Simulation summary

DFT-r2SCAN gives Hf substituting for Zr in ZrGa2 (Cmmm) (25% Hf) (remark: doubtful: the k-mesh, or the interpolation on it, may be too coarse) an electronic density of states near the Fermi level (within about 0.4 eV) of 0.320 states/eV per atom.

DFT-PBEsol predicts that the neutral hydrogen interstitial (H<sub>i</sub>) in Ge3 Y5 (Fmmm) (32-atom supercell, Y-rich conditions) has a defect formation enthalpy ΔH<sub>f</sub> of -1.25 eV.

DFT-PBEsol gives an arsenic dopant on a manganese site (As<sub>Mn</sub>) in B2 NiMn (Pm-3m) (1 out of 16) a substitution energy of -0.49 eV.

BEEF-vdW gives a Ca1 Ga2 Pt1(001) slab (Cmcm) (3.5 Å thick) an electronic density of states near the Fermi level (within about 0.2 eV) of 0.851 states/eV per atom.

DFT (LDA) gives an Ag1 Pd1 Si2 Sr1(100) slab (I-4m2) (6.5 Å thick) an electronic density of states near the Fermi level (within about 0.2 eV) of 0.631 states/eV per atom.

DFT-HSE06 predicts that In substituting for Si in Mg2SiO4 (P-3m1) (25% In) (remark: doubtful: the k-points may have missed a band edge, or a crossing of bands) has a calculated widest gap in the density of states around E<sub>F</sub> of 4.627 eV. Experiment gives undoped Mg2SiO4 (forsterite, Pnma) a band gap of 8.7 eV (300 K, normal-incidence specular reflectance).

PBEsol+SOC predicts that a Ba2 Cd1(110) slab (I4/mmm) (8.9 Å thick) has an electronic density of states near the Fermi level (within about 0.2 eV) of 1.157 states/eV per atom.

DFT-r2SCAN predicts that As1 Ba2 (Pnma) has an electronic density of states near the Fermi level (within about 0.4 eV) of 0.665 states/eV per atom.

DFT-r2SCAN predicts that a neutral carbon antisite on the nitrogen site (C<sub>N</sub>) in C4 Hf3 N2 Zr3 (P-3m1) (periodic cell with 36 atoms) has an electronic density of states near the Fermi level (within about 0.4 eV) of 0.165 states/eV per atom.

PBEsol+D3(BJ) predicts that a bismuth dopant on a tin site (Bi<sub>Sn</sub>) in a sheet of Ge1 S2 Se4 Sn2 (25% Bi-doped) has a workfunction of 5.91 eV.

r2SCAN+rVV10 predicts that Al2 S3 (Cmc2<sub>1</sub>) has an E<sub>f</sub> of -1.31 eV per atom. Measurements on Al2 S3 (P61) find a formation enthalpy of -172.9 kcal/mol (298 K, combustion microbomb calorimetry).

DFT-r2SCAN gives Mn3CdGe2 (P6/mmm) an elastic stiffness coefficient c<sub>13</sub> of 49.10 GPa, an elastic stiffness coefficient c<sub>33</sub> of 153.7 GPa, an elastic stiffness coefficient c<sub>44</sub> of 57.22 GPa, a largest on-site spin moment of 3.293 Bohr magnetons, a Poisson's ratio (Hill) of 0.249 and a longitudinal acoustic velocity (polycrystalline average) of 4.412 km/s.